the gas-phase reaction Co(acac)2 + OH → Co(CH3C(O)CHC(CH2)O)(acac) + H2O (acac: acetylacetonate) was studied in ωB97X-D3(BJ), where its activation entropy at 298 K and 1 bar (from separated reactants, quintet path) equals -130.1 J/(mol K) and its zero-point contribution to the activation enthalpy (from separated reactants, quintet path) equals -5.4 kJ/mol.
Within rev-vdW-DF2, the reaction (CH3)2NNH2* → N(CH3)2* + NH2* on Ru(0001) precovered with 2.5 acac per nm² (1.59 nm² cell, acac: acetylacetonate) (remark: this method missed its lab check on clean surfaces' barriers) is found to have a barrier height from the adsorbed reactant to the transition state of 0.42 eV.
Within HSE06 band edges on the r2SCAN+rVV10 line-up, a tetragonal PbZr0.5Ti0.5O3(001) thin film (space group P4mm) with gold (001) top and bottom electrodes shorted together (film 17 cation planes thick, (Zr,Ti)O2 termination, ordered-alloy model, Au (fcc) strained to fit the film, abrupt monodomain interfaces) (remark: this method missed its lab check; sensitive to the k-mesh) is found to have a Schottky barrier for electrons ΦBn (P away from the contact) of 2.32 eV, an EC − EF at the interface that the polarisation points towards of 1.10 eV, a φBp at the interface where P points from the electrode into the film of 1.23 eV and a φBp at the interface where P points from the film into the electrode of 2.44 eV.
Within PBEsol on r2SCAN+rVV10 geometries, SrO:Be (rock salt, 1 Be_Sr in 16 f.u.) (stress-free R3m crystal, a ≤ b ≤ c along the pseudocubic cell edges) (remark: not checked against measurements) is found to have an avg. O Born effective charge (BEC, aa component) of -2.38 e, an average Born effective charge of O along the b axis of -2.38 e and an average c-axis Born charge of oxygen of -2.38 e.
Within RPBE, a threefold-coordinated C adatom atop a second-layer C, bonded to three Si and carrying a dangling bond, near the SiO2/4H-SiC interface on the polar faces (0.5 Å into the amorphous SiO2 from interface 1, the Si face, (0001), of 4H-SiC against SiO2, total charge 0, reaction: C• + HF → C-F + H) (remark: one path at one site in one model; the released atom ends up bonded, not free; an end point may not be fully relaxed; the path dips below its start; not checked against measurements) is found to have an energy change from the isolated neutral dangling bond and gaseous HF to the initial state of 0.13 eV.
Within DFT-r2SCAN, an In atom (neighbours O at 2.02, 2.06, 2.06, 2.15 and 2.47 Å; nearest metal In at 3.31 Å; 3.27 Å from the defect) at interstitial H (charge +1; as a hydroxyl; nearest metals In at 2.6 Å, In at 2.7 Å, In at 3.1 Å, In at 3.3 Å and In at 3.4 Å) in non-crystalline In2O3 (remark: not checked against measurements; a learned potential made the glass; includes a lasting rearrangement of the glass; without the cell's charged background, about 0.2 eV higher per unit of positive charge; with the core hole its sign may differ) is found to have an In 1s binding energy shift in the initial-state approximation, relative to the In mean in the pristine film of 0.00 eV and an initial-state contribution to the In 1s binding energy shift, referenced to the same atom with no defect present of 0.21 eV.
Within RPBE on r2SCAN geometries, In impurity in WC in P-6m2 (Δμi ≤ 0 and vacancy E_f ≥ 0 as the only bounds on the rich limits, no limits from other compounds) (remark: not checked against measurements) is found to have a W-rich equilibrium activation enthalpy of interstitial diffusion, with its most stable site as the zero of energy of 9.94 eV and a C-rich equilibrium activation enthalpy of interstitial diffusion, with its most stable site as the zero of energy of 10.35 eV.
An ordered monolayer of the alkyne C20H38 (C-H* + R-C≡CH → C-CH=CHR*, R = octadecyl) on diamond(111), with one H on each top C atom (4.56 molecules per nm², 1 per cell) was studied in BEEF-vdW on rev-vdW-DF2 geometries (remark: not checked against measurements), where its monolayer formation energy per molecule from the uncoated substrate and the vapor (negative values favorable) equals -1.95 eV.
Within r2SCAN-D4//ωB97X-D3(BJ), an intermediate of the gas-phase ligand exchange Ni(acac)2 + Al(CH3)3 → Ni(acac)(CH3) + Al(acac)(CH3)2 (triplet, with both the old and the new bonds; acac: acetylacetonate) (remark: not checked against measurements; a ground state's spin is unsure) is found to have a H(298 K) − ΣH(free reactants, 298 K) of -121.0 kJ/mol.
Palladium at the aluminum position (Pd_Al) in Al8SbAs7 in F-43m (ordered-alloy host, Wyckoff position 16e, coordinated by 3 As and 1 Sb (mean bond length 2.49 Å)) was studied in DFT-HSE06, where its most positive stable charge equals 1 e.
Within HSE06 ΔSCF on r2SCAN+rVV10 geometries, an F atom (in F5Mo; bonded to Mo; F-Mo 1.83 Å) of reacted MoF6 (split into F5MoO (with O from the slab, on Zn) and F (on Zn)) on bare wurtzite ZnO(10-10) (coverage 0.75 per nm²) (remark: not checked against measurements; other products may be lower; less sure, as electrons probably drifted into a level that the hole pulls down) is found to have a chemical shift ΔEb of the fluorine 1s binding energy relative to fluorine bonded to molybdenum in MoF6 vapour of -2.15 eV.
Within optB88-vdW//rev-vdW-DF2, the reaction Co(tmeda)Cl2* → Co(CH3N(CH2)CH2CH2N(CH3)CH3)Cl2* + H* on Co/Si-terminated CoSi(100) precovered with 6.4 Cl per nm² (1.56 nm² cell, tmeda: tetramethylethylenediamine) (remark: the same calculation in rev-vdW-DF2 missed its lab check on clean surfaces' barriers; the barrier may be too low, as DFT didn't follow the whole path; any barrier to entering the layer is left out) is found to have an energy of the activated complex relative to the reactant in the gas phase of -0.03 eV.
Within HISS, Sc on Al's site next to interstitial H in wurtzite AlN in P63mc (net spin 1 μB at charge 0 and 0 μB at charge -1) (remark: one charge is never the lowest (negative U); this method missed its lab check) is found to have an acceptor ionization energy (0/1−) of 2.42 eV and a (0/1−) thermodynamic transition level below the conduction band edge of 4.19 eV.
Within DFT (LDA), perovskite-type BaZrO3 with 2 Al on the Zr sublattice and 1 vacancy on the O sublattice per 8 formula units (lowest-energy configuration found, zero stress, Amm2, pseudocubic axes a ≤ b ≤ c, single domain at 0 K, clamped strain) (remark: not checked against measurements) is found to have a relative permittivity εr in the c direction from the D–E chord between ±1 MV/cm of 48.5, a c-axis induced polarization at E = 1 MV/cm of 4.21 μC/cm2 and a Wst (1 MV/cm, E ∥ c) of 2.08 J/cm³.
the aqueous oxidation of the Ge-Si bond of Ge(OH)2-Si on an edge of a ten-atom cage cut from silicon and capped with H, as on a (100) face, with Si elsewhere (a cluster model of SiGe) by H2O2 (stepwise oxidative pathway, 1 M etchant, 3 added explicit waters) was studied in LC-ωPBE-D3(BJ)/SMD//B3LYP-D4 (remark: this method missed its lab check; the change with temperature is unreliable; ωB97M-V's barriers for Ge and SiGe are far above those from measured etch rates), where its log10 of the pseudo-first-order Eyring rate constant per bond in s⁻¹ at 80 °C and 1 mol/L etchant equals -6.3.
The complex formed by tin at the silicon position and an interstitial copper atom (Sn_Si–Cu_i) in α-quartz SiO2 in P3221 (charge 0, spin 1/2, about C1 symmetry, nucleus: O with 1 Si at 1.60 Å and 1 Sn at 1.96 Å, 1.96 Å from the atom with the most spin) was studied in r2SCAN on HSE06 geometries (remark: this charge is never the stable one; in a test radical the isotropic part was over 25% off the all-electron value), where its a_iso(¹⁷O) equals -74.1 MHz and its anisotropic part b of the ¹⁷O hyperfine interaction (A∥ = a_iso + 2b) equals -17.0 MHz.
Within DFT-r2SCAN, Be_Ta substitutional defect in amorphous Ta4N5 (averaged over sites) (remark: not checked against measurements; a learned potential made the glass; some hops don't start from their lowest state; only 2 sites gave a value; sites were chosen for an easy hop of the host's atom) is found to have a migration energy for exchange with a neighbouring Ta vacancy of 0.30 eV.
Within DFT-r2SCAN, a Ga atom (bonded to 4 O; 3.20 Å from the defect) at an O vacancy with one H 2.6 Å away (charge -1; as H on metal; the missing O was bonded to 2 In and 2 Zn; the metals nearest to the vacant site are In at 1.6 Å, In at 2.0 Å, Zn at 2.2 Å, Zn at 2.3 Å and Ga at 3.4 Å) in amorphous InGaZnO4 of low density (5.24 g/cm³) (remark: not checked against measurements; a learned potential made the glass; metals trap two of the electrons, and in HSE06 such forms are almost never as stable as charge +1; without the cell's charged background, about 0.2 eV higher per unit of positive charge; with the core hole its sign may differ) is found to have a Ga 1s binding energy shift in the initial-state approximation, relative to the Ga mean in the pristine film of 0.02 eV and an initial-state contribution to the Ga 1s binding energy shift, referenced to the same atom with no defect present of 0.22 eV.
The reaction O(g) → O(surface) on O-covered GaAs(110) at a coverage of 17.7 O atoms/nm², starting from the clean surface (in-plane supercell area: 1.35 nm2) was studied in r2SCAN+rVV10 (remark: this method missed its lab check on metals; a rebuilt layer, which a real surface needn't reach), where its mean energy of reaction for building up this coverage from zero equals -5.32 eV.
Within HSE06-D3(BJ)//r2SCAN+rVV10, the ligand transfer F* + Htfac → tfac* + HF (tfac = trifluoroacetylacetonate), which hands tfac to a top Li atom (originally bonded to 5 F) on LiF(100) (1.18 nm² cell) (remark: r2SCAN+rVV10 missed its lab check on barriers; a higher saddle may lie on the way; a lower path may exist; includes a rearrangement after desorption; the barrier may be largely the molecule's release from another site; the saddle may be that of another motion) is found to have a highest overall barrier between any state and a later state, with the desorption step counted of 1.92 eV.
Within RPBE//rev-vdW-DF2, SiHI2 on the Si-terminated (111) surface of NiSi2 precovered with 8.7 Cl/nm² (periodic surface cell of 1.15 square nanometres) (remark: the same calculation in rev-vdW-DF2 missed its lab check on clean surfaces; the surface itself rearranges; an adsorbed state may be short-lived) is found to have a ΔEf (vs. HI(g), SiH4(g), H2(g)) of 0.85 eV and a weakening of adsorption relative to the clean surface (positive if weaker) of 2.39 eV.
A C atom (in C6H5CoO; bonded to H, 2 C and Co; one of 5 alike) of the adsorbed product of the step CoCp(CO)2 → Co(C5H5)(CO)* + CO* on bare TiN(100) (coverage 0.86 per nm²) was studied in r2SCAN ΔSCF on r2SCAN+rVV10 geometries (remark: its lab check passed, but had no case like this; the product may have lower forms), where its C 1s binding energy (referenced to the Fermi level, calibrated to one measured line) equals 284.68 eV.
Within PBEsol on HSE06 geometries, copper at the gallium position (Cu_Ga) in GaP (charge -1, spin 1/2, about C1 symmetry, nucleus: Cu with 4 P at 2.29 to 2.30 Å, part of the defect and with the most spin) is found to have a net unpaired spin inside the atomic Voronoi polyhedron of 0.198 electrons.
Within DFT-HSE06, the complex formed by calcium at the hafnium position and an oxygen-site vacancy (Ca_Hf–V_O) in monoclinic HfO2 (3-coordinate O site, mean O–Hf bond length 2.08 Å, spin-only moments 1 μB (charge -1) and 0 μB (charge -2), charge -2 in a higher-lying local minimum) is found to have a generalized coordinate change ΔQ, charge states -1/-2 of 2.66 amu^½ Å and a largest atomic displacement between the -1 and -2 charge states of 0.14 Å.